Calculated properties

RbCaSbCl<sub>6</sub> (P312) was studied in DFT-r2SCAN, where its average electron effective mass equals 1.24 m₀. KFeO<sub>3</sub> (Pm-3m) (on the lattice of KOsO3) was studied in DFT-r2SCAN, where its ⟨d<sub>NN</sub>⟩ equals 2.102 Å and its ⟨d<sub>NN</sub>⟩ (Fe site, 6-fold coordination) equals 1.941 Å. LaCr<sub>2</sub>Si<sub>2</sub> (I4/mmm) was studied in DFT-PBEsol (remark: not the ground state; doubtful), where its spin polarization near E<sub>F</sub> equals -15.34 %. Ta<sub>2</sub>Se<sub>3</sub> (P2<sub>1</sub>/m) (+1% uniaxial strain along [100]) was studied in DFT-r2SCAN, where its first-shell Se bond distance (max.) equals 3.130 Å. Within HSE06+D3(BJ), C<sub>16</sub>H<sub>6</sub>Cl<sub>2</sub>N<sub>4</sub> (P2<sub>1</sub>/c) (at 6 GPa) is found to have a calculated bandgap of 1.85 eV. NbAg<sub>5</sub>Zn<sub>4</sub> (P4/mmm) was studied in DFT-HSE06, where its formation energy from the elements equals 0.03 eV per atom. Within r2SCAN+D3(BJ)-ATM, Y5As (R-3m) is found to have an average DOS within approximately ±0.2 eV of the Fermi level of 1.270 states/eV per atom. Within DFT-HSE06, Cd<sub>4</sub>SSe<sub>2</sub>Te (I-42m) is found to have a calculated bandgap of 1.53 eV.